Compound  Symmetry  System  Method  Remark  Specific surface energy [J m-2]
(101)-oriented HgGeSb2 surface  I-42d  -  r²SCAN+rVV10  -  0.51
(110)-oriented defect chalcopyrite zinc indium telluride surface  -  -  DFT-r2SCAN  may be polar  0.42
Ta3W2  I4/mmm  (112) surface  DFT-r2SCAN  -  3.15
(110)-oriented titanium diarsenide surface  Pnnm  -  DFT-r2SCAN  -  0.85
Ag2CdSnSeS3  Cm  (001) surface  r²SCAN+rVV10  may be polar  1.01
Ca3Bi2O  Cmcm  (150) surface  DFT-r2SCAN  -  0.51
(11-21)-oriented Ta5P6 surface  P63/mcm  -  DFT-r2SCAN  -  1.23
(011)-oriented Cu2MgIn2S5 surface  C2221  -  r²SCAN+rVV10  -  0.68
(101)-oriented YSc2Mg2 surface  I4/mmm  -  DFT-r2SCAN  -  1.07
(101)-oriented U2NiC3 surface  Pnma  -  DFT-r2SCAN  -  1.82
(20-21)-oriented Ti3GeC2 surface  P63/mmc  -  r²SCAN+rVV10  -  2.43
(110)-oriented SrBi3 surface  Pm-3m  -  DFT-PBEsol  -  0.56
(311)-oriented CoAl2 surface  Fm-3m  NM calculation  DFT-r2SCAN  -  1.63
(02-21)-oriented RhAuSn2 surface  P-3m1  -  DFT-r2SCAN  -  1.02
(0001)-oriented Mn2Ga2S5 surface  P-3m1  -  r²SCAN+rVV10  -  0.13
(001)-oriented magnesium thioaluminate surface  Imma  -  DFT-r2SCAN  may be polar  0.81